Simulation summary

TiNbC2 (R-3m), B substituting for C, 1 in 14
functional: DFT-r2SCAN
density of states within about 0.4 eV of the Fermi level: 0.297 states/eV per atom